Computed values

crystal; case; theory; remark; result
AlN(10-10) with one NH₂ adsorbed at each top-layer Al site and one H at each top-layer N site; "surface N atom (bonded to H and Al, and to W of the adsorbate; 0.2 Å above the adsorbate-free surface's top heavy atom) beside intact adsorbed WF6, surface coverage 1.08 nm⁻²"; r2SCAN ΔSCF on r2SCAN+rVV10 geometries; "its lab check passed, but had no case like this; at best metastable, as a reacted form is lower; a bond of the surface opens"; "N 1s binding energy (referenced to the vacuum level of the adsorbate-free surface, calibrated to one measured line) 401.37 eV; ΔE_B(N 1s) relative to the substrate line 0.50 eV; initial-state component of the N 1s binding energy shift with respect to the substrate line 0.25 eV; final-state term of ΔE_B(N 1s) relative to the substrate peak 0.25 eV"
elementary step CF₂C(O)CHC(CF₃)O* → CF₃C(O)CHC(CF)O* + F* on the Al/Cu-terminated η2-CuAl(001) surface, with cell axes ordered b < c < a; -; rev-vdW-DF2; not checked against measurements; reaction energy with each species adsorbed separately -1.80 eV
the reaction Ir(EtCp)(chd)* → Ir(chd)* + (EtCp)* on Ir(111) precovered with 3.7 NH per nm²; 1.61 nm² cell, chd: 1,3-cyclohexadiene; rev-vdW-DF2; "this method missed its lab check on clean surfaces' barriers; the layer has a lower arrangement that the search missed; the search may have missed a lower arrangement of the layer; any barrier to entering the layer is left out; DFT didn't follow the whole path; the saddle is mainly another motion than the bond's breaking"; TS energy vs. gas-phase reactant 0.20 eV
α-aluminium oxide; Ru_Al, charge 0, spin 1/2, about C3 symmetry, nucleus: Al with 6 O at 1.85 to 1.99 Å, 3.54 Å from the atom with the most spin, mean of 3 alike; HSE; the isotropic part lacks core polarization; "²⁷Al Fermi contact coupling A_iso 2.86 MHz; ²⁷Al anisotropic hyperfine constant b (A∥ = a + 2b) 0.68 MHz"